{"formula": "NbPtGe", "sg": "P63mc, hexagonal", "xc": "PBEsol", "ab-plane ρ × λ [10⁻¹⁶ Ω m²]": 13.97, "ρ × λ parallel to the c axis [10⁻¹⁶ Ω m²]": 13.70, "Hill-averaged Poisson ratio": 0.356, "longitudinal acoustic velocity (polycrystalline average) [km/s]": 4.606, "transverse sound velocity vt of the polycrystalline aggregate [km/s]": 2.175, "Debye temperature from elastic constants [K]": 289.9}
{"formula": "HfNiGa", "sg": "I4mm, tetragonal", "xc": "r2SCAN+rVV10", "ab-plane ρ × λ [10⁻¹⁶ Ω m²]": 8.751, "ρ × λ parallel to the c axis [10⁻¹⁶ Ω m²]": 11.22}
{"formula": "W4Rh", "sg": "R-3m, rhombohedral", "xc": "PBEsol", "ab-plane ρ × λ [10⁻¹⁶ Ω m²]": 7.974, "ρ × λ parallel to the c axis [10⁻¹⁶ Ω m²]": 6.757, "Hill-averaged Poisson ratio": 0.341, "longitudinal acoustic velocity (polycrystalline average) [km/s]": 4.998, "transverse sound velocity vt of the polycrystalline aggregate [km/s]": 2.457, "Debye temperature from elastic constants [K]": 330.1}
{"formula": "MgHfZn4", "sg": "P6/mmm", "xc": "PBEsol", "ab-plane ρ × λ [10⁻¹⁶ Ω m²]": 13.62, "ρ × λ parallel to the c axis [10⁻¹⁶ Ω m²]": 12.51, "Hill-averaged Poisson ratio": 0.240, "longitudinal acoustic velocity (polycrystalline average) [km/s]": 4.393, "transverse sound velocity vt of the polycrystalline aggregate [km/s]": 2.570, "Debye temperature from elastic constants [K]": 334.9}
{"formula": "Mo2Si", "sg": "I4/mmm", "xc": "r2SCAN", "ab-plane ρ × λ [10⁻¹⁶ Ω m²]": 9.943, "ρ × λ parallel to the c axis [10⁻¹⁶ Ω m²]": 9.438}
{"formula": "PdZn3", "sg": "I4/mmm, tetragonal", "xc": "LDA", "ab-plane ρ × λ [10⁻¹⁶ Ω m²]": 8.822, "ρ × λ parallel to the c axis [10⁻¹⁶ Ω m²]": 15.27}
{"formula": "L11 PdPt", "xc": "r2SCAN", "ab-plane ρ × λ [10⁻¹⁶ Ω m²]": 4.294, "ρ × λ parallel to the c axis [10⁻¹⁶ Ω m²]": 5.053}
{"formula": "Zr4InAl", "sg": "P-6m2", "xc": "PBEsol", "ab-plane ρ × λ [10⁻¹⁶ Ω m²]": 17.82, "ρ × λ parallel to the c axis [10⁻¹⁶ Ω m²]": 7.729, "Hill-averaged Poisson ratio": 0.291, "longitudinal acoustic velocity (polycrystalline average) [km/s]": 5.169, "transverse sound velocity vt of the polycrystalline aggregate [km/s]": 2.806, "Debye temperature from elastic constants [K]": 338.9}